Computed values

## DyRu2SiC (space group Cmcm)
r2SCAN meta-GGA results
average volume of dysprosium atoms by Bader partitioning: 15.0 Å^3
average volume of ruthenium atoms by Bader partitioning: 17.1 Å^3
average volume of silicon atoms by Bader partitioning: 13.2 Å^3
average volume of carbon atoms by Bader partitioning: 11.9 Å^3

## tetragonal PdAgZn$_{14}$ (space group P4/mmm, No. 123)
r2SCAN meta-GGA results
average volume of palladium atoms by Bader partitioning: 18.0 Å^3
average volume of silver atoms by Bader partitioning: 17.5 Å^3
average volume of zinc atoms by Bader partitioning: 13.7 Å^3

## monoclinic NiPdTe$_{4}$ (space group P2/m, No. 10)
r²SCAN+rVV10 results
average volume of nickel atoms by Bader partitioning: 12.7 Å^3
average volume of palladium atoms by Bader partitioning: 18.2 Å^3
average volume of tellurium atoms by Bader partitioning: 27.6 Å^3

## Sc4Zr2C3S3 (space group C2/c)
r2SCAN meta-GGA results
average volume of scandium atoms by Bader partitioning: 9.9 Å^3
average volume of zirconium atoms by Bader partitioning: 12.5 Å^3
average volume of carbon atoms by Bader partitioning: 17.2 Å^3
average volume of sulfur atoms by Bader partitioning: 22.8 Å^3

## ScMgAuGa (space group F-43m)
r2SCAN meta-GGA results
average volume of scandium atoms by Bader partitioning: 11.4 Å^3
average volume of magnesium atoms by Bader partitioning: 5.9 Å^3
average volume of gold atoms by Bader partitioning: 30.8 Å^3
average volume of gallium atoms by Bader partitioning: 24.8 Å^3

## monoclinic Pt$_{3}$Ga$_{5}$Ge (space group C2/c, No. 15)
r2SCAN meta-GGA results
average volume of platinum atoms by Bader partitioning: 23.5 Å^3
average volume of gallium atoms by Bader partitioning: 14.2 Å^3
average volume of germanium atoms by Bader partitioning: 16.2 Å^3

## monoclinic Tl$_{5}$AsTe (space group P2$_{1}$/m, No. 11)
r²SCAN+rVV10 results
average volume of thallium atoms by Bader partitioning: 31.6 Å^3
average volume of arsenic atoms by Bader partitioning: 28.5 Å^3
average volume of tellurium atoms by Bader partitioning: 37.9 Å^3

## cubic Sc$_{3}$InP (space group Pm-3m, No. 221)
r2SCAN meta-GGA results
average volume of scandium atoms by Bader partitioning: 13.6 Å^3
average volume of indium atoms by Bader partitioning: 46.6 Å^3
average volume of phosphorus atoms by Bader partitioning: 29.1 Å^3

## cubic Zr$_{4}$Co$_{2}$N (space group Fd-3m, No. 227)
r2SCAN meta-GGA results
average volume of zirconium atoms by Bader partitioning: 15.0 Å^3
average volume of cobalt atoms by Bader partitioning: 20.2 Å^3
average volume of nitrogen atoms by Bader partitioning: 12.0 Å^3

## triclinic Mg(VO)$_{4}$(PO$_{4}$)$_{4}$ (space group P1, No. 1)
r²SCAN+U results
average volume of magnesium atoms by Bader partitioning: 5.0 Å^3
average volume of vanadium atoms by Bader partitioning: 6.8 Å^3
average volume of phosphorus atoms by Bader partitioning: 2.8 Å^3
average volume of oxygen atoms by Bader partitioning: 14.6 Å^3

## orthorhombic NbVMn (space group Amm2, No. 38)
r2SCAN meta-GGA results
average volume of niobium atoms by Bader partitioning: 16.3 Å^3
average volume of vanadium atoms by Bader partitioning: 12.7 Å^3
average volume of manganese atoms by Bader partitioning: 14.7 Å^3

## Ra2CaSeO6 (space group Fm-3m)
r2SCAN meta-GGA results
average volume of radium atoms by Bader partitioning: 24.6 Å^3
average volume of calcium atoms by Bader partitioning: 11.3 Å^3
average volume of selenium atoms by Bader partitioning: 6.5 Å^3
average volume of oxygen atoms by Bader partitioning: 12.9 Å^3